Relaxed structures from a DFT study of interstitial C near the interface of Al2O3 on 4H-SiC(0001)

They can include metastable forms and reference structures, such as a clean host or a free molecule. Learned potentials proposed many of the starting structures, and made any amorphous part.

A periodic cell (Al50C76H4O81Si75, charge -1, net moment 1 μB), relaxed in r2SCAN:
286
Lattice="11.0974 0 0 -0.4268 11.0892 0 0.2194 0.2714 24.2736" pbc="T T T"
C 8.173 0.794 0.147
C 10.324 3.109 0.236
C 7.324 3.746 0.228
C 4.3 4.465 0.205
C 6.481 6.664 0.217
C 0.426 8.202 0.187
C 5.573 9.648 0.198
C 0.01 0.155 0.275
C 5.181 1.544 0.338
C 3.433 7.553 0.319
C 8.667 8.936 0.262
C 2.613 10.527 0.31
C 2.227 2.371 0.37
C 1.279 5.263 0.378
C 9.451 5.994 0.424
Si 6.484 0.282 0.809
Si 8.613 2.523 0.798
Si 4.747 6.212 0.778
Si 6.884 8.415 0.782
Si 0.851 9.934 0.794
Si 0.462 1.875 0.881
Si 5.618 3.292 0.86
Si 7.727 5.46 0.894
Si 1.69 7.035 0.867
Si 3.927 9.244 0.941
Si 8.99 10.7 0.891
Si 3.496 1.115 1.003
Si 2.64 4.087 0.989
Si 9.908 7.713 0.973
Si 10.698 4.761 1.056
C 6.464 0.316 2.736
C 8.601 2.535 2.734
C 4.734 6.251 2.716
C 6.9 8.455 2.712
C 0.902 9.96 2.725
C 3.473 1.094 2.842
C 0.494 1.834 2.78
C 5.605 3.291 2.764
C 2.614 4.055 2.843
C 7.73 5.488 2.786
C 1.748 6.995 2.775
C 9.877 7.725 2.833
C 3.888 9.235 2.802
C 9.011 10.681 2.778
C 10.713 4.764 2.888
Si 1.752 0.583 3.403
Si 9.871 1.321 3.394
Si 6.893 2.045 3.369
Si 3.91 2.821 3.438
Si 8.994 4.252 3.429
Si 6.018 5.018 3.389
Si 3.043 5.785 3.412
Si 8.157 7.221 3.398
Si 5.183 7.97 3.363
Si 2.175 8.724 3.393
Si 10.298 9.46 3.402
Si 7.308 10.177 3.382
Si 4.342 10.941 3.421
Si 0.91 3.537 3.458
Si 0.056 6.5 3.453
C 1.758 0.572 5.296
C 9.872 1.318 5.294
C 6.883 2.047 5.278
C 3.901 2.801 5.319
C 0.913 3.529 5.334
C 9.006 4.262 5.317
C 6.021 5.016 5.287
C 3.043 5.763 5.306
C 0.056 6.49 5.33
C 8.157 7.226 5.293
C 5.176 7.967 5.272
C 2.183 8.71 5.293
C 10.302 9.454 5.294
C 7.307 10.177 5.281
C 4.326 10.929 5.304
Si 6.461 0.322 5.911
Si 3.467 1.068 5.919
Si 0.482 1.8 5.929
Si 8.582 2.539 5.923
Si 5.614 3.289 5.917
Si 2.62 4.033 5.936
Si 10.72 4.76 5.938
Si 7.729 5.503 5.92
Si 4.751 6.248 5.92
Si 1.763 6.985 5.935
Si 9.866 7.726 5.917
Si 6.878 8.457 5.913
Si 3.896 9.198 5.913
Si 0.908 9.937 5.921
Si 9.014 10.679 5.909
C 6.452 0.315 7.793
C 3.468 1.062 7.801
C 0.487 1.793 7.812
C 8.579 2.535 7.81
C 5.617 3.287 7.803
C 2.621 4.021 7.821
C 10.721 4.752 7.819
C 7.738 5.503 7.802
C 4.751 6.24 7.807
C 1.762 6.968 7.819
C 9.866 7.722 7.793
C 6.875 8.452 7.798
C 3.893 9.193 7.807
C 0.912 9.924 7.803
C 9.013 10.674 7.795
Si 8.149 0.804 8.428
Si 5.181 1.557 8.415
Si 2.197 2.292 8.44
Si 10.291 3.018 8.43
Si 4.333 4.514 8.437
Si 9.444 6.001 8.438
Si 6.461 6.726 8.448
Si 3.47 7.467 8.444
Si 0.474 8.198 8.434
Si 8.58 8.946 8.429
Si 5.603 9.68 8.447
Si 2.614 10.429 8.44
Si 10.728 11.149 8.427
Si 7.318 3.792 8.451
Si 1.331 5.239 8.454
C 8.131 0.792 10.32
C 5.182 1.563 10.283
C 2.205 2.29 10.349
C 10.28 2.997 10.307
C 4.334 4.501 10.332
C 9.459 6.007 10.309
C 6.464 6.717 10.328
C 3.459 7.458 10.337
C 0.478 8.182 10.318
C 8.575 8.945 10.304
C 5.597 9.673 10.348
C 2.613 10.433 10.341
C 10.732 11.129 10.311
C 7.328 3.803 10.366
C 1.328 5.214 10.359
Si 3.494 1.07 10.941
Si 0.481 1.772 10.897
Si 8.568 2.509 10.889
Si 5.627 3.275 10.916
Si 2.63 4.013 10.939
Si 10.687 4.733 10.947
Si 4.763 6.235 10.942
Si 1.744 6.941 10.935
Si 9.859 7.728 10.944
Si 3.891 9.179 10.936
Si 0.911 9.891 10.943
Si 9.003 10.658 10.895
Si 6.419 0.312 10.958
Si 7.781 5.552 11.021
Si 6.876 8.433 10.99
H 0.51 1.725 12.372
H 4.731 6.209 12.432
O 8.467 2.422 12.548
O 10.555 4.638 12.529
O 9.075 10.712 12.53
O 6.214 0.393 12.595
O 3.646 1.144 12.619
O 5.617 3.177 12.585
O 2.79 3.995 12.619
O 7.963 5.719 12.643
O 1.776 6.903 12.578
O 9.744 7.88 12.593
O 6.908 8.297 12.588
O 3.815 9.274 12.578
O 0.893 9.691 12.584
Al 4.274 10.83 13.446
Al 8.088 7.387 13.544
Al 4.04 2.859 13.551
Al 1.965 8.421 13.65
Al 6.905 2.293 13.719
Al 9.374 4.017 13.678
Al 10.137 9.391 13.679
Al 9.575 0.996 13.757
Al 2.568 5.31 13.959
O 10.347 2.553 14.16
O 10.466 11.059 14.423
O 7.74 3.709 14.547
O 7.97 0.982 14.581
O 5.147 1.898 14.627
O 8.678 8.852 14.595
O 2.703 10.062 14.558
O 3.95 4.3 14.733
O 2.847 6.983 14.65
O 0.451 8.707 14.732
Al 1.09 10.963 14.848
O 2.048 1.583 14.859
O 1.265 4.454 14.935
Al 0.733 2.705 15.081
O 9.755 5.128 15.075
O 5.143 10.47 15.086
O 7.643 6.74 15.216
Al 7.923 5.047 15.727
Al 6.7 11.119 15.743
Al 0.142 5.412 15.952
Al 3.815 9.564 15.971
Al 4.753 1.287 16.238
Al 8.157 8.31 16.21
Al 4.473 4.285 16.431
Al 2.873 7.079 16.402
O 0.966 6.822 16.549
O 4.573 8.007 16.518
Al 0.35 8.532 16.556
O 0.62 10.556 16.597
O 11.043 2.265 16.666
O 6.263 4.238 16.702
O 2.316 8.768 16.802
O 7.412 9.961 16.833
O 6.412 1.282 16.883
O 3.47 11.023 17.008
O 3.224 5.428 17.132
O 9.71 8.423 17.121
O 4.044 2.662 17.154
O 8.821 4.944 17.352
Al 0.282 0.795 17.565
O 0.351 4.604 17.568
Al 6.926 2.836 17.663
Al 10.067 3.464 17.746
O 7.232 7.402 17.653
Al 1.955 10.274 17.845
O 8.603 2.456 18.007
Al 5.539 7.898 18.011
Al 1.923 4.984 18.319
O 1.887 0.872 18.439
Al 8.466 6.346 18.378
O 9.67 11.126 18.509
Al 3.268 1.981 18.605
O 0.587 8.923 18.601
Al 7.165 10.301 18.61
O 5.545 9.604 18.689
Al 9.881 8.93 18.988
O 2.346 3.418 19.169
O 2.83 9.577 19.245
O 10.636 2.592 19.285
O 6.29 3.225 19.327
O 4.952 5.516 19.306
Al 9.221 1.358 19.41
C 4.662 6.898 19.435
O 9.733 7.093 19.352
O 1.686 6.249 19.524
Al 1.881 8.048 19.491
O 7.405 0.749 19.558
O 4.566 1.062 19.563
O 8.134 9.223 19.563
Al 4.304 10.365 19.63
O 7.949 5.483 19.822
Al 6.358 4.853 20.015
Al 0.995 2.842 20.203
Al 6.049 1.886 20.438
Al 9.368 6.257 20.915
O 10.155 9.482 20.886
O 9.692 0.938 21.133
O 1.595 1.405 21.101
O 0.699 4.237 21.205
O 2.39 7.905 21.197
Al 4.063 7.144 21.311
Al 1.51 5.947 21.43
Al 8.434 9.145 21.365
O 4.34 10.031 21.366
O 4.522 2.601 21.604
Al -0.188 11.159 21.566
O 10.984 6.904 21.658
O 8.222 7.362 21.726
O 7.31 2.252 21.803
O 3.35 5.536 21.759
O 6.399 5.011 21.856
O 5.645 7.828 21.91
O 9.25 4.677 22.008
O 1.062 9.9 22.02
O 7.179 10.314 21.963
Al 3.081 1.56 22.12
Al 2.74 9.488 22.199
Al 8.394 0.847 22.395
Al 7.685 3.886 22.539
Al 6.81 6.711 22.544
Al -0.093 8.555 22.479
Al 5.646 9.541 22.519
Al 4.042 4.137 22.614
Al 10.86 4.233 22.739
O 9.327 9.191 23.109
O 2.969 11.15 23.094
O 11.05 0.682 23.172
O 2.659 2.91 23.18
O 1.144 5.364 23.239
O 3.588 8.246 23.186
H 5.377 1.814 23.518
H 9.721 6.304 23.61

A periodic cell (Al50C76H4O81Si75, charge +1, net moment 1 μB), relaxed in r2SCAN:
286
Lattice="11.0974 0 0 -0.4268 11.0892 0 0.2194 0.2714 24.2736" pbc="T T T"
C 8.182 0.803 0.14
C 10.332 3.107 0.228
C 7.336 3.753 0.246
C 4.31 4.464 0.206
C 6.504 6.68 0.215
C 0.452 8.198 0.168
C 8.716 8.949 0.246
C 5.587 9.652 0.19
C 0.047 0.12 0.251
C 5.187 1.547 0.336
C 3.46 7.545 0.314
C 2.629 10.524 0.311
C 2.227 2.357 0.374
C 1.294 5.26 0.372
C 9.466 6.001 0.421
Si 6.485 0.289 0.818
Si 8.619 2.535 0.817
Si 4.769 6.208 0.79
Si 6.888 8.43 0.799
Si 0.886 9.905 0.823
Si 0.46 1.905 0.908
Si 5.628 3.292 0.87
Si 7.744 5.468 0.908
Si 1.714 7.027 0.867
Si 3.946 9.24 0.946
Si 8.965 10.73 0.923
Si 3.508 1.112 1.013
Si 2.65 4.085 0.999
Si 9.939 7.712 0.98
Si 10.712 4.767 1.058
C 6.473 0.317 2.735
C 8.61 2.535 2.738
C 4.747 6.25 2.715
C 6.915 8.46 2.714
C 0.916 9.952 2.732
C 3.481 1.091 2.844
C 0.497 1.823 2.782
C 5.613 3.291 2.767
C 2.623 4.051 2.844
C 7.741 5.491 2.79
C 1.762 6.992 2.769
C 9.892 7.726 2.831
C 3.9 9.231 2.799
C 9.024 10.685 2.779
C 10.723 4.761 2.885
Si 1.765 0.577 3.415
Si 9.874 1.328 3.415
Si 6.899 2.047 3.38
Si 3.921 2.818 3.448
Si 9.003 4.254 3.439
Si 6.03 5.016 3.399
Si 3.056 5.782 3.419
Si 8.17 7.221 3.408
Si 5.194 7.967 3.373
Si 2.189 8.716 3.406
Si 10.311 9.455 3.414
Si 7.309 10.179 3.396
Si 4.35 10.938 3.43
Si 0.92 3.539 3.466
Si 0.07 6.497 3.46
C 1.765 0.569 5.299
C 9.878 1.316 5.301
C 6.889 2.045 5.281
C 3.908 2.798 5.322
C 0.92 3.524 5.334
C 9.012 4.26 5.319
C 6.028 5.013 5.29
C 3.051 5.76 5.306
C 0.065 6.487 5.33
C 8.166 7.226 5.295
C 5.185 7.964 5.273
C 2.191 8.706 5.295
C 10.309 9.453 5.296
C 7.315 10.176 5.285
C 4.333 10.925 5.306
Si 6.466 0.321 5.922
Si 3.475 1.065 5.928
Si 0.489 1.797 5.94
Si 8.586 2.538 5.934
Si 5.62 3.287 5.926
Si 2.628 4.029 5.943
Si 10.725 4.757 5.945
Si 7.735 5.501 5.928
Si 4.758 6.245 5.928
Si 1.77 6.981 5.943
Si 9.873 7.724 5.926
Si 6.885 8.454 5.923
Si 3.904 9.195 5.923
Si 0.916 9.934 5.931
Si 9.021 10.676 5.921
C 6.456 0.31 7.799
C 3.472 1.058 7.804
C 0.49 1.789 7.816
C 8.582 2.531 7.815
C 5.621 3.284 7.807
C 2.625 4.017 7.821
C 10.725 4.748 7.82
C 7.743 5.5 7.805
C 4.756 6.237 7.81
C 1.767 6.964 7.821
C 9.871 7.719 7.797
C 6.879 8.448 7.804
C 3.897 9.188 7.812
C 0.917 9.92 7.807
C 9.016 10.671 7.8
Si 8.15 0.801 8.438
Si 5.185 1.553 8.423
Si 2.2 2.288 8.445
Si 10.294 3.014 8.436
Si 4.336 4.51 8.441
Si 9.447 5.997 8.443
Si 3.473 7.462 8.45
Si 0.479 8.193 8.441
Si 8.584 8.943 8.436
Si 2.618 10.426 8.447
Si 10.731 11.146 8.433
Si 7.322 3.789 8.457
Si 1.335 5.235 8.455
Si 6.465 6.722 8.456
Si 5.605 9.675 8.456
C 8.128 0.788 10.329
C 5.182 1.559 10.29
C 10.28 2.992 10.312
C 4.335 4.497 10.332
C 9.461 6.003 10.312
C 6.467 6.71 10.336
C 3.459 7.45 10.342
C 0.482 8.175 10.325
C 8.575 8.942 10.308
C 2.615 10.431 10.348
C 10.732 11.126 10.313
C 2.204 2.285 10.351
C 7.33 3.801 10.369
C 1.329 5.208 10.353
C 5.593 9.665 10.358
Si 3.493 1.07 10.947
Si 0.481 1.769 10.902
Si 8.567 2.507 10.893
Si 5.628 3.273 10.916
Si 2.63 4.008 10.934
Si 10.692 4.729 10.947
Si 4.766 6.228 10.947
Si 1.747 6.927 10.937
Si 9.86 7.724 10.946
Si 3.885 9.17 10.943
Si 0.91 9.89 10.941
Si 9.002 10.657 10.898
Si 6.414 0.304 10.969
Si 7.786 5.545 11.027
Si 6.876 8.428 10.995
H 0.507 1.721 12.379
H 4.729 6.201 12.438
O 10.573 4.642 12.531
O 9.073 10.718 12.534
O 6.193 0.37 12.605
O 3.639 1.151 12.63
O 8.46 2.43 12.556
O 5.617 3.186 12.585
O 2.779 3.999 12.613
O 1.788 6.872 12.588
O 9.742 7.882 12.595
O 6.904 8.289 12.593
O 3.777 9.258 12.592
O 0.887 9.692 12.583
O 7.984 5.703 12.655
Al 4.246 10.829 13.437
Al 4.037 2.887 13.546
Al 8.097 7.394 13.54
Al 1.968 8.437 13.633
Al 9.565 1.02 13.75
Al 6.896 2.323 13.731
Al 9.359 4.049 13.66
Al 10.134 9.41 13.661
Al 2.539 5.355 13.913
O 10.33 2.581 14.169
O 10.46 11.079 14.42
O 7.959 0.998 14.586
O 5.154 1.956 14.645
O 7.732 3.727 14.562
O 8.68 8.869 14.591
O 2.682 10.09 14.567
O 3.927 4.342 14.715
O 2.842 7.016 14.656
O 0.439 8.703 14.716
Al 1.077 10.999 14.844
O 2.039 1.61 14.885
O 1.259 4.484 14.941
Al 0.72 2.733 15.076
O 9.738 5.174 15.056
O 5.095 10.519 15.116
O 7.622 6.77 15.227
Al 7.922 5.075 15.714
Al 6.686 11.131 15.735
Al 0.122 5.433 15.937
Al 3.765 9.593 15.983
Al 4.745 1.278 16.222
Al 8.153 8.325 16.189
Al 4.459 4.285 16.392
Al 2.837 7.093 16.398
Al 0.333 8.548 16.515
O 0.952 6.831 16.567
O 4.534 8.039 16.566
O 0.595 10.569 16.596
O 11.021 2.286 16.674
O 6.237 4.262 16.72
O 2.276 8.783 16.802
O 7.374 9.954 16.832
O 6.402 1.279 16.903
O 4.034 2.666 17.139
O 9.698 8.436 17.116
O 3.442 11.041 17.05
O 3.264 5.464 17.182
O 8.819 4.962 17.335
Al 0.249 0.804 17.551
Al 6.9 2.85 17.647
O 0.33 4.627 17.572
Al 10.047 3.481 17.743
O 7.229 7.401 17.684
Al 1.916 10.275 17.86
O 8.574 2.491 18.037
Al 5.576 7.98 17.973
Al 1.903 5.001 18.294
Al 8.508 6.364 18.362
O 1.844 0.875 18.465
O 9.625 11.149 18.511
Al 3.245 1.973 18.568
O 0.545 8.995 18.629
Al 7.163 10.356 18.604
O 5.549 9.631 18.716
Al 9.845 8.973 18.958
O 2.347 3.432 19.151
O 2.823 9.533 19.242
O 10.616 2.616 19.299
O 6.247 3.249 19.329
Al 9.207 1.398 19.428
O 5.21 5.733 19.434
O 9.748 7.14 19.35
O 1.758 6.295 19.5
C 4.764 6.942 19.528
O 7.393 0.78 19.59
O 4.532 1.068 19.581
Al 1.76 8.101 19.555
O 8.112 9.247 19.553
Al 4.273 10.373 19.626
O 8.068 5.451 19.82
Al 6.512 4.804 20.075
Al 0.995 2.855 20.182
Al 6.022 1.896 20.44
Al 9.412 6.271 20.905
O 10.135 9.508 20.893
O 1.564 1.422 21.124
O 9.699 0.957 21.166
O 0.723 4.259 21.188
O 2.388 7.895 21.217
Al 8.423 9.161 21.338
Al 1.536 5.947 21.422
O 4.334 10.015 21.365
Al 4.041 7.175 21.452
Al -0.187 11.156 21.519
O 4.516 2.606 21.616
O 11.021 6.926 21.63
O 3.381 5.526 21.748
O 8.263 7.38 21.723
O 7.307 2.281 21.803
O 6.478 5.022 21.872
O 5.692 7.82 21.857
O 9.285 4.693 22.029
O 1.075 9.896 21.952
O 7.178 10.322 21.958
Al 3.075 1.561 22.115
Al 2.744 9.497 22.206
Al 8.358 0.863 22.381
Al -0.079 8.566 22.466
Al 5.656 9.542 22.509
Al 7.733 3.89 22.576
Al 4.033 4.122 22.634
Al 6.859 6.721 22.55
Al 10.89 4.239 22.732
O 9.332 9.219 23.124
O 2.954 11.145 23.095
O 11.108 0.598 23.202
O 2.644 2.903 23.188
O 1.167 5.37 23.23
O 3.633 8.216 23.16
H 5.382 1.816 23.517
H 9.731 6.307 23.606

A periodic cell (Al50C76H4O81Si75, charge -1, net moment 1 μB), relaxed in r2SCAN:
286
Lattice="11.0974 0 0 -0.4268 11.0892 0 0.2194 0.2714 24.2736" pbc="T T T"
C 8.171 0.791 0.136
C 10.323 3.107 0.248
C 7.323 3.746 0.234
C 4.295 4.466 0.211
C 6.47 6.676 0.202
C 0.428 8.211 0.184
C 5.579 9.648 0.218
C 0.02 0.154 0.289
C 5.18 1.545 0.345
C 3.444 7.576 0.334
C 8.668 8.938 0.261
C 2.612 10.534 0.32
C 2.221 2.372 0.387
C 1.277 5.268 0.383
C 9.45 5.997 0.423
Si 6.485 0.279 0.813
Si 8.612 2.52 0.8
Si 4.742 6.219 0.776
Si 6.884 8.424 0.785
Si 0.86 9.937 0.809
Si 0.46 1.874 0.897
Si 5.616 3.292 0.864
Si 7.723 5.466 0.886
Si 1.696 7.046 0.852
Si 8.992 10.702 0.884
Si 3.495 1.117 1.012
Si 2.636 4.09 0.999
Si 9.91 7.717 0.97
Si 3.927 9.258 0.958
Si 10.697 4.765 1.059
C 6.468 0.321 2.742
C 8.602 2.537 2.736
C 4.736 6.256 2.716
C 6.905 8.457 2.717
C 0.907 9.961 2.737
C 0.495 1.837 2.792
C 5.606 3.295 2.769
C 7.73 5.494 2.781
C 1.755 7.001 2.768
C 9.881 7.73 2.832
C 3.893 9.247 2.82
C 9.015 10.685 2.777
C 3.475 1.098 2.851
C 2.615 4.06 2.851
C 10.714 4.769 2.891
Si 1.755 0.586 3.411
Si 9.872 1.323 3.398
Si 6.895 2.049 3.373
Si 3.912 2.825 3.443
Si 8.994 4.256 3.427
Si 6.019 5.023 3.389
Si 3.046 5.791 3.413
Si 8.161 7.225 3.398
Si 5.186 7.977 3.367
Si 2.181 8.729 3.4
Si 10.301 9.464 3.404
Si 7.311 10.181 3.383
Si 4.346 10.948 3.432
Si 0.911 3.542 3.463
Si 0.062 6.506 3.45
C 1.762 0.576 5.304
C 9.874 1.322 5.299
C 6.886 2.052 5.282
C 3.904 2.806 5.325
C 0.915 3.534 5.339
C 9.008 4.266 5.316
C 6.024 5.021 5.289
C 3.047 5.769 5.308
C 0.061 6.495 5.329
C 8.162 7.23 5.294
C 5.18 7.971 5.277
C 2.186 8.714 5.299
C 10.305 9.459 5.298
C 7.311 10.181 5.285
C 4.331 10.936 5.315
Si 6.465 0.327 5.917
Si 3.471 1.073 5.925
Si 0.485 1.804 5.933
Si 8.585 2.543 5.925
Si 5.617 3.294 5.918
Si 2.623 4.038 5.938
Si 10.722 4.765 5.937
Si 7.732 5.508 5.92
Si 4.754 6.253 5.921
Si 1.767 6.99 5.937
Si 9.87 7.731 5.918
Si 6.883 8.461 5.916
Si 3.9 9.204 5.918
Si 0.912 9.941 5.926
Si 9.017 10.683 5.913
C 6.457 0.32 7.8
C 3.471 1.067 7.808
C 0.49 1.797 7.817
C 8.583 2.54 7.813
C 5.621 3.292 7.805
C 2.624 4.025 7.822
C 10.724 4.757 7.819
C 7.742 5.509 7.802
C 4.756 6.246 7.809
C 1.766 6.972 7.821
C 9.87 7.727 7.796
C 6.88 8.457 7.802
C 3.897 9.198 7.814
C 0.917 9.929 7.809
C 9.017 10.679 7.8
Si 8.153 0.81 8.434
Si 5.185 1.561 8.418
Si 2.201 2.296 8.442
Si 10.294 3.023 8.432
Si 7.324 3.798 8.449
Si 4.337 4.519 8.435
Si 9.448 6.005 8.438
Si 6.465 6.731 8.45
Si 3.473 7.471 8.447
Si 0.479 8.201 8.436
Si 8.585 8.951 8.432
Si 2.617 10.434 8.447
Si 10.732 11.153 8.432
Si 1.335 5.244 8.452
Si 5.608 9.684 8.451
C 8.134 0.799 10.33
C 5.186 1.569 10.288
C 10.284 3.001 10.311
C 4.339 4.507 10.329
C 9.464 6.011 10.308
C 6.47 6.722 10.332
C 3.462 7.462 10.342
C 0.484 8.183 10.32
C 8.581 8.951 10.308
C 10.737 11.133 10.316
C 2.208 2.295 10.351
C 7.335 3.811 10.361
C 1.333 5.218 10.355
C 5.601 9.676 10.353
C 2.617 10.44 10.355
Si 3.498 1.081 10.949
Si 0.485 1.777 10.902
Si 8.57 2.519 10.894
Si 5.636 3.284 10.907
Si 2.634 4.018 10.932
Si 10.694 4.738 10.945
Si 4.769 6.239 10.943
Si 1.749 6.94 10.936
Si 9.865 7.731 10.943
Si 3.894 9.182 10.942
Si 0.911 9.892 10.948
Si 9.008 10.666 10.901
Si 6.421 0.316 10.964
Si 7.788 5.556 11.022
Si 6.882 8.439 10.994
H 0.518 1.73 12.377
H 4.736 6.211 12.433
O 10.573 4.647 12.529
O 9.085 10.724 12.536
O 6.205 0.384 12.599
O 3.654 1.167 12.633
O 8.464 2.452 12.554
O 5.635 3.203 12.574
O 2.792 4.005 12.61
O 7.977 5.72 12.645
O 1.783 6.888 12.584
O 9.756 7.88 12.592
O 6.92 8.304 12.592
O 3.812 9.276 12.587
O 0.88 9.675 12.591
Al 4.263 10.84 13.432
Al 4.069 2.906 13.537
Al 8.108 7.397 13.541
Al 6.913 2.336 13.739
Al 9.383 4.033 13.672
Al 1.963 8.418 13.662
Al 10.166 9.393 13.677
Al 9.583 1 13.766
Al 2.549 5.335 13.935
O 10.351 2.562 14.158
O 10.472 11.061 14.436
O 7.973 1.004 14.583
O 5.181 1.993 14.642
O 7.752 3.736 14.567
O 8.712 8.859 14.593
O 2.687 10.072 14.56
O 3.947 4.344 14.709
O 2.84 6.992 14.654
O 0.462 8.699 14.755
O 2.034 1.579 14.91
O 1.271 4.456 14.937
Al 1.083 10.968 14.892
Al 0.725 2.71 15.098
O 9.772 5.155 15.062
O 5.1 10.585 15.114
O 7.659 6.763 15.214
Al 7.955 5.079 15.725
Al 6.706 11.156 15.758
Al 0.155 5.42 15.953
Al 3.784 9.616 15.972
Al 4.765 1.284 16.214
Al 8.198 8.326 16.204
Al 4.467 4.274 16.396
Al 2.914 7.089 16.404
O 4.613 8.078 16.398
O 1.004 6.811 16.57
Al 0.377 8.517 16.588
O 0.597 10.533 16.632
O 10.999 2.265 16.671
O 6.243 4.283 16.74
O 2.347 8.771 16.834
O 7.427 9.966 16.81
O 6.419 1.314 16.896
O 3.431 11.06 17.02
O 4.037 2.663 17.128
O 3.265 5.428 17.158
O 9.735 8.399 17.151
O 8.842 4.975 17.339
Al 0.236 0.793 17.571
O 0.354 4.596 17.56
O 7.25 7.412 17.641
Al 6.887 2.873 17.695
Al 10.057 3.478 17.763
Al 5.589 8.006 17.869
Al 1.932 10.274 17.895
O 8.562 2.534 18.078
Al 1.919 4.98 18.314
O 1.84 0.879 18.449
Al 8.479 6.357 18.377
O 9.576 11.177 18.486
Al 3.255 1.96 18.568
O 0.643 8.871 18.636
O 5.591 9.666 18.636
Al 7.245 10.341 18.609
Al 9.931 8.852 19.038
O 2.355 3.41 19.154
C 4.453 7.13 19.164
O 10.63 2.604 19.302
O 6.188 3.301 19.346
O 2.848 9.629 19.279
Al 9.197 1.404 19.449
O 9.752 7.051 19.375
O 4.565 1.082 19.542
Al 2.067 7.995 19.469
O 7.394 0.78 19.576
O 1.683 6.208 19.55
O 8.155 9.198 19.555
Al 4.35 10.386 19.624
O 4.94 5.863 19.694
O 7.937 5.49 19.808
Al 6.347 4.913 20.05
Al 1.006 2.836 20.2
Al 5.996 1.922 20.454
Al 9.36 6.24 20.941
O 10.147 9.466 20.89
O 1.59 1.393 21.094
Al 4.081 6.957 21.09
O 9.668 0.912 21.16
O 0.695 4.217 21.217
O 2.449 7.834 21.241
Al 1.487 5.938 21.445
Al 8.416 9.134 21.37
O 4.351 10.056 21.357
O 4.501 2.584 21.617
Al -0.184 11.146 21.575
O 10.967 6.893 21.683
O 8.195 7.349 21.73
O 7.282 2.243 21.802
O 3.316 5.471 21.751
O 5.565 7.715 21.794
O 6.411 4.982 21.872
O 9.247 4.657 22.008
O 1.08 9.866 21.975
O 7.123 10.247 21.972
Al 3.059 1.535 22.133
Al 2.762 9.464 22.159
Al 8.325 0.802 22.383
Al 6.771 6.692 22.532
Al -0.089 8.552 22.475
Al 5.552 9.439 22.547
Al 7.687 3.863 22.551
Al 4.011 4.103 22.639
Al 10.86 4.209 22.746
O 9.327 9.198 23.105
O 2.952 11.136 23.105
O 11.136 0.692 23.178
O 2.644 2.891 23.193
O 1.138 5.351 23.247
O 3.72 8.428 23.251
H 5.372 1.807 23.526
H 9.729 6.305 23.609
